Calculations on indium-doped AlN, hexagonal BN-like polymorph with planarity enforced, 16.7% cation-site doping (pinned to the wurtzite polymorph's (0001) surface mesh, biaxial in-plane strain of -3%, cation disorder from a single Al$_{40}$In$_8$N$_{48}$ SQS) with PBEsol (remark: not checked against measurements) yield a lattice parameter a of 3.083 Å and a c-axis lattice parameter of 5.488 Å.